HfCoCuAl [P-3m1, No. 164]; DFT-r2SCAN; mean Bader charge on hafnium atoms 1.56 e; mean Bader charge on cobalt atoms -1.62 e; mean Bader charge on copper atoms -1.39 e; mean Bader charge on aluminum atoms 1.44 e